Computed values

Rh(Me-amd) adsorbed on Si-terminated MnP-type RhSi(011) (axes b < a < c) precovered with 15.2 Si per nm², 1.58 nm² cell, Me-amd: N,N'-dimethylacetamidinate | rev-vdW-DF2 | nearest surface Si distance from adsorbate Rh 2.32 Å | nearest surface Si distance from adsorbate N 1.80 Å | largest C-N bond length inside the adsorbate 1.46 Å | d(C–C) in the adsorbate 1.50 Å | d(Rh–N) in the adsorbate 2.17 Å